Simulation summary

[MACE-MPA-0 (machine-learned potential)] MgZn3O in Pm-3m, No. 221: formation energy = -0.5 eV per atom
[PBEsol] V2Ni5Pd5 in Pmmm: formation energy = -0.2 eV per atom